Computed values

[r²SCAN+rVV10] capacitor at V = 0 (film: wurtzite Al₀.₆₇Sc₀.₃₃N (0001), both electrodes: TiN (111) with Ti termination), 8 cation planes thick, ordered alloy with zigzag chains of the rarer cation, rock-salt TiN strained to fit the film, abrupt single-domain model, with 1 N added for each outermost cation at its top interface, polarized away from the top interface, at the interface that the polarization points toward (remark: not checked against measurements; the electrode is strained by up to 5.6%; an electrode reconstructed): areal density of Sc(film)–Ti(electrode) contacts = 25.3 per nm², length of the shortest contact between scandium in the film and titanium in the electrode = 2.79 Å, mean contact distance d(Sc_film–Ti_electrode) = 3.68 Å, areal density of Al(film)–Ti(electrode) contacts = 21.7 per nm², length of the shortest contact between aluminum in the film and titanium in the electrode = 2.97 Å, mean contact distance d(Al_film–Ti_electrode) = 3.00 Å